[LAK on r²SCAN geometries] amorphous GaZnO_x (Ga/Zn = 1/1), O atom (bonded to 2 Ga and 1 Zn at 1.79 to 1.94 Å), defect-free, quenched sample 4 (remark: such values missed their lab check; a learned potential made the glass): quadrupole coupling C_Q of ¹⁷O = 5.09 MHz